La9Rh2Sn3 [P-3m1, No. 164] by mBEEF -> density of states N(E) averaged over approximately EF ± 0.4 eV 0.935 states/eV per atom